Simulation summary

[rev-vdW-DF2] the reaction Ni(iPr-dad)2* → Ni(CH3CH(CH3)NCHCHNC(CH3)CH3)(iPr-dad)* + H* on Ni/Si-terminated NiSi(111) precovered with 1.3 N(CH3)2 per nm², 1.54 nm² cell, iPr-dad: 1,4-diisopropyl-1,4-diazabutadiene (remark: this method missed its lab check on clean surfaces' barriers): activation barrier relative to the adsorbed reactant = 0.88 eV, E_TS(covered) − E_TS(clean), both relative to the gas phase = 0.52 eV
[r²SCAN] ZrBaO3 in No. 221, cubic perovskite structure, stretched along [111] with the remaining stresses relaxed to zero: Ba-O bond length (most elongated bond of this type) under a tensile strain of 0% = 2.974 angstrom, Ba-O bond length (most elongated bond of this type) under a tensile strain of 1% = 2.991 angstrom, Ba-O bond length (most elongated bond of this type) under a tensile strain of 2.5% = 3.017 angstrom, Ba-O bond length (most elongated bond of this type) under a tensile strain of 5% = 3.062 angstrom
[RPBE on rescaled r²SCAN geometries] TiAl in P4/mmm, Cl trapped at a vacancy of Al, Cl next to 4 Ti and 4 Al (remark: not checked against measurements; run without spin, though r2SCAN would give the crystal moments): binding energy of interstitial chlorine to the vacancy excluding ZPE (positive for attraction) = 3.24 eV, zero-point-corrected vacancy binding energy E_bind of interstitial Cl (ZPE from r2SCAN, positive when binding is favorable) = 3.26 eV
[harmonic transition-state theory on RPBE//rev-vdW-DF2] dissociation of adsorbed CH2N into adsorbed CH2 and N on Pt(111): log10 of the forward rate coefficient in s⁻¹ at 200 °C = -4.2, log10 of the forward rate coefficient in s⁻¹ at 300 °C = -1.1, log10 of the forward rate coefficient in s⁻¹ at 400 °C = 1.0, log10 k_b (s⁻¹ per site, unit coverages) at 300 °C = 0.3